Simulation summary

Crystal & Symmetry & Functional & Result \\
\hline
BaAl₂NF₅ & Immm & r2SCAN & magnetization M 0.0 Bohr magnetons per atom \\
CaOsSn₄ & I4/mcm & r2SCAN & ΔHf -0.2 eV atom⁻¹ \\
BaCdPb & P-6m2 & r2SCAN & incompressibility 30 GPa \\
NaLiSO4 & I-4 & HSE06 & magnetization M 0.0 Bohr magnetons per atom \\